First-principles data

| compound | symmetry | case | method | remark | result |
|---|---|---|---|---|---|
| AuAl | #62 | zinc incorporated on the aluminum sublattice (ZnAl), 6.25% Zn | DFT (r2SCAN) | - | density of states within about 0.4 eV of the Fermi level 0.223 states/eV per atom |
| BaIr | #194 | (10-10) slab, 11.3 Å film | hybrid DFT (HSE06) | doubtful: it includes the strain energy of another functional's geometry | surface energy 0.71 J/m2 |
| Y3Sc4N7 | #44 | - | DFT (r2SCAN) | - | lattice constant a 3.298 Å; lattice constant b 4.698 Å; lattice constant c 23.17 Å |
| α-copper(II) orthovanadate | - | - | optPBE-vdW | doubtful: the moment doesn't fit the electron count, so bands are partly filled on this k-mesh | largest spin moment on one atom 0.552 μB |
| Pt2CuAl | Pmmm | neutral Pt vacancy, 32-atom cell, from the pure elements | PET-OMAD-S (machine-learned potential) | - | formation energy 2.01 eV |
| MgZr4Cu | #123 | - | DFT (r2SCAN) | - | density of states within about 0.4 eV of the Fermi level 0.780 states/eV per atom |
| Ta8Pd | #139 | - | hybrid DFT (HSE06) | - | calculated band gap 0.00 eV |
| ScSiSe3 | #148 | - | r2SCAN+D3(BJ) | - | lattice constant a 6.482 Å; lattice constant c 19.93 Å; density 4.257 g/cm³; mean distance to the nearest neighbour 2.366 Å; mean spacing of the layers 6.644 Å |
| LaAu4ZnAl2 | #166 | neutral aluminum monovacancy (VAl), 32-atom cell | hybrid DFT (HSE06) | - | density of states within about 0.4 eV of the Fermi level 0.325 states/eV per atom |
| Mg2AlNb6C3 | Cm | - | WC | doubtful: it includes the strain energy of another functional's geometry | energy of mixing from MgNb2C and AlNb2C in the R3m structure -0.734 meV/atom |
| TiCoNi2Si2 | P21/m | neutral Ni vacancy (4-fold site), 24-atom cell, from the pure elements | MACE-MPA-0 (machine-learned potential) | - | formation energy 1.65 eV |
| SrYCuS3 | Cmcm | neutral Y vacancy, 36-atom cell, from the pure elements | DFT (r2SCAN) | - | formation energy 8.42 eV |
| V12CuGe3 | #47 | - | DFT (r2SCAN) | - | lattice constant a 4.723 Å; lattice constant b 4.733 Å; lattice constant c 9.419 Å |
| K2LaO6At | #225 | iodine incorporated on the astatine sublattice (IAt), 1 in 4 | HSE12 | doubtful | calculated widest gap near the Fermi level 2.817 eV |
| Cu2MoBr6 | #148 | - | HSE06+D3(BJ) | - | largest spin moment on one atom 1.752 μB |
| FeCoPd4 | P4/mmm | - | DFT (r2SCAN) | - | lattice constant a 2.728 Å; lattice constant c 11.28 Å; density 10.69 g/cm³; mean distance to the nearest neighbour 2.627 Å; shortest distance between two atoms 2.619 Å |
| Ti6PtGe2 | #189 | (10-10) slab, 12.4 Å film | r2SCAN+SOC | doubtful: it includes the strain energy of another functional's geometry | surface energy 2.22 J/m2 |
| SrLaGa2 | #11 | (010) slab, 8.7 Å film | MACE-MPA-0 (machine-learned potential) | - | surface energy 0.68 J/m2 |
| YGa3Cu4O8 | #12 | - | SevenNet-l3i5 (machine-learned potential) | - | transverse speed of sound in a polycrystal 2.824 km/s; elastic Debye temperature 408.7 K |
| LaAl3Ge2 | #194 | neutral aluminum antisite on the lanthanum site (AlLa), 48-atom cell | N12 | - | density of states within about 0.4 eV of the Fermi level 0.467 states/eV per atom |
| MnAl6Si2 | P-62m | (10-10) surface, 11.8 Å film | DFT (LDA) | doubtful | density of states within about 0.2 eV of the Fermi level 0.479 states/eV per atom |
| Pd4Si | P4/nbm | (101) surface, 9.1 Å film | HISS | doubtful: it includes the strain energy of another functional's geometry | surface energy 1.38 J/m2 |
| Mo3Al8 | #12 | lead incorporated on the aluminum sublattice (PbAl) (site 4 of 4), 1 in 24 | SOGGA11 | doubtful: it includes the strain energy of another functional's geometry | substitution energy 2.75 eV |
| Mg2RhAu | #123 | (110) slab, 13.7 Å film | DFT (PBEsol) | - | surface energy 1.33 J/m2 |
| Sc3NiZn2 | P4/mmm | (110) surface, 9.1 Å film | DFT (PBEsol) | - | work function 3.73 eV |
| CsFeF4 | #129 | neutral cesium monovacancy (VCs) (site 1 of 2), 24-atom cell | hybrid DFT (HSE06) | not the ground state | calculated widest gap near the Fermi level 2.576 eV; calculated gap between filled and empty levels 0.000 eV; net spin moment of the cell 19 μB; largest spin moment on one atom 3.872 μB |
| ordered Bi2S1.5Se1.5 | #26 | (110) slab, 7.8 Å film | hybrid DFT (HSE06) | - | electron affinity 4.04 eV |
| Nb8Pt | - | (110)-oriented slab, about 14 Å thick, with Ti for the outermost Nb | DFT (r2SCAN) | - | work function 4.44 eV |
| AGS | #31 | (100) slab, 3.9 Å film | hybrid DFT (HSE06) | - | electron affinity 3.22 eV |
| YCu2Zn3 | P6/mmm | Gd substituting for Y, 1 in 6 | DFT (r2SCAN) | - | density of states within about 0.4 eV of the Fermi level 0.438 states/eV per atom; spin polarisation near the Fermi level -1.16 %; net spin moment of the cell 7.409 μB; largest spin moment on one atom 7.182 μB |
| Ca2RuZn3 | R-3m | neutral Ca-on-Ru antisite, 24-atom cell | DFT (PBEsol) | - | density of states within about 0.4 eV of the Fermi level 0.562 states/eV per atom |
| Mg3Ga13 | #38 | neutral magnesium monovacancy (VMg) (next to 10 Ga and 2 Mg), 32-atom cell, Mg-rich | hybrid DFT (HSE06) | doubtful: it includes the strain energy of another functional's geometry | formation energy 0.41 eV |